hexagonal Al₃NiY₃Ge₂ (#189), at the r2SCAN equilibrium geometry / r2SCAN with spin–orbit coupling + Boltzmann transport with a constant mean free path (remark: not checked against measurements) / three-axis average of the transverse orbital MR at a field-mean free path product of 100 T nm 2.0 % / three-axis average of the transverse orbital MR at a field-mean free path product of 1000 T nm 50 % / longitudinal orbital MR (three-axis average, field × mean free path = 100 T nm) 0.85 % / longitudinal orbital MR (three-axis average, field × mean free path = 1000 T nm) 14 %
orthorhombic RhNb (#51), relaxed using the r2SCAN functional, b the shortest axis and a the longest / HSE06 + Boltzmann transport with a constant mean free path (remark: not checked against measurements) / three-axis average of the transverse orbital MR at a field-mean free path product of 100 T nm 2.1 % / three-axis average of the transverse orbital MR at a field-mean free path product of 1000 T nm 45 % / longitudinal orbital MR (three-axis average, field × mean free path = 100 T nm) 0.50 % / longitudinal orbital MR (three-axis average, field × mean free path = 1000 T nm) 8.6 %
1T-tantalum carbosulfide, at the r2SCAN equilibrium geometry / r2SCAN + Boltzmann transport with a constant mean free path (remark: not checked against measurements; without dispersion, so weakly bound layers or chains may lie too far apart) / three-axis average of the transverse orbital MR at a field-mean free path product of 100 T nm 1.8 % / three-axis average of the transverse orbital MR at a field-mean free path product of 1000 T nm 60 % / longitudinal orbital MR (three-axis average, field × mean free path = 100 T nm) 1.5 % / longitudinal orbital MR (three-axis average, field × mean free path = 1000 T nm) 22 %
LuIrSi (Pnma), r2SCAN structure, axes b < a < c / HSE06 + Boltzmann transport with a constant mean free path (remark: not checked against measurements) / three-axis average of the transverse orbital MR at a field-mean free path product of 100 T nm 0.98 % / three-axis average of the transverse orbital MR at a field-mean free path product of 1000 T nm 45 % / longitudinal orbital MR (three-axis average, field × mean free path = 100 T nm) 0.39 % / longitudinal orbital MR (three-axis average, field × mean free path = 1000 T nm) 9.2 %
PdBe5 (F-43m), r2SCAN structure / r2SCAN + Boltzmann transport with a constant mean free path (remark: not checked against measurements) / three-axis average of the transverse orbital MR at a field-mean free path product of 100 T nm 0.95 % / three-axis average of the transverse orbital MR at a field-mean free path product of 1000 T nm 65 % / longitudinal orbital MR (three-axis average, field × mean free path = 100 T nm) 0.23 % / longitudinal orbital MR (three-axis average, field × mean free path = 1000 T nm) 4.6 %
hexagonal PdSrAs (#194), at the r2SCAN equilibrium geometry / HSE06 + Boltzmann transport with a constant mean free path (remark: not checked against measurements) / three-axis average of the transverse orbital MR at a field-mean free path product of 100 T nm 0.37 % / three-axis average of the transverse orbital MR at a field-mean free path product of 1000 T nm 16 % / longitudinal orbital MR (three-axis average, field × mean free path = 100 T nm) 0.22 % / longitudinal orbital MR (three-axis average, field × mean free path = 1000 T nm) 5.4 %
Hf2PdH2 (I4/mmm), r2SCAN structure / LAK + Boltzmann transport with a constant mean free path (remark: not checked against measurements) / three-axis average of the transverse orbital MR at a field-mean free path product of 100 T nm 1.0 % / three-axis average of the transverse orbital MR at a field-mean free path product of 1000 T nm 31 % / longitudinal orbital MR (three-axis average, field × mean free path = 100 T nm) 0.55 % / longitudinal orbital MR (three-axis average, field × mean free path = 1000 T nm) 14 %
Heusler InPt₂Sc, at the r2SCAN equilibrium geometry / r2SCAN with spin–orbit coupling + Boltzmann transport with a constant mean free path (remark: not checked against measurements; the lattice has imaginary phonons at 295 K in one or more functionals) / three-axis average of the transverse orbital MR at a field-mean free path product of 100 T nm 0.94 % / three-axis average of the transverse orbital MR at a field-mean free path product of 1000 T nm 30 % / longitudinal orbital MR (three-axis average, field × mean free path = 100 T nm) 0.34 % / longitudinal orbital MR (three-axis average, field × mean free path = 1000 T nm) 9.6 %
A15 Mo3Ge (Pm-3n), r2SCAN structure / r2SCAN + Boltzmann transport with a constant mean free path (remark: not checked against measurements) / three-axis average of the transverse orbital MR at a field-mean free path product of 100 T nm 2.2 % / three-axis average of the transverse orbital MR at a field-mean free path product of 1000 T nm 38 % / longitudinal orbital MR (three-axis average, field × mean free path = 100 T nm) 0.33 % / longitudinal orbital MR (three-axis average, field × mean free path = 1000 T nm) 3.2 %
gamma-titanium aluminide (#123), at the r2SCAN equilibrium geometry / HSE06 + Boltzmann transport with a constant mean free path (remark: not checked against measurements) / three-axis average of the transverse orbital MR at a field-mean free path product of 100 T nm 0.61 % / three-axis average of the transverse orbital MR at a field-mean free path product of 1000 T nm 18 % / longitudinal orbital MR (three-axis average, field × mean free path = 100 T nm) 0.41 % / longitudinal orbital MR (three-axis average, field × mean free path = 1000 T nm) 11 %
cubic SnNi₄Lu (#216), at the r2SCAN equilibrium geometry / r2SCAN with spin–orbit coupling + Boltzmann transport with a constant mean free path (remark: not checked against measurements) / three-axis average of the transverse orbital MR at a field-mean free path product of 100 T nm 2.1 % / three-axis average of the transverse orbital MR at a field-mean free path product of 1000 T nm 42 % / longitudinal orbital MR (three-axis average, field × mean free path = 100 T nm) 1.2 % / longitudinal orbital MR (three-axis average, field × mean free path = 1000 T nm) 19 %
hexagonal ordered Mg₀.₇₅Hg₀.₂₅ (#194), at the r2SCAN equilibrium geometry / LAK + Boltzmann transport with a constant mean free path (remark: not checked against measurements) / three-axis average of the transverse orbital MR at a field-mean free path product of 100 T nm 1.7 % / three-axis average of the transverse orbital MR at a field-mean free path product of 1000 T nm 55 % / longitudinal orbital MR (three-axis average, field × mean free path = 100 T nm) 0.54 % / longitudinal orbital MR (three-axis average, field × mean free path = 1000 T nm) 11 %